Within RPBE against the same structure, KCdAs (P63/mmc) (compare: structure) is found to have an energy in RPBE above the lower structure in its try's report of -9 meV per atom. Within RPBE against the same structure, full-Heusler GdPd<sub>2</sub>Sn (compare: structure) is found to have an energy in RPBE above the lower structure in its try's report of 27 meV per atom. F<sub>4</sub>MnNa (C2/m) (compare: structure) was studied in RPBE against the same structure, where its energy in RPBE above the lower structure in its try's report equals 10 meV per atom. Within RPBE against the same structure, BeLi<sub>2</sub>O<sub>2</sub> (Iba2) (compare: structure) is found to have an energy in RPBE above the lower structure in its try's report of 29 meV per atom. Within RPBE against the same structure, GdPtSn (F-43m) (compare: structure) is found to have an energy in RPBE above the lower structure in its try's report of 73 meV per atom.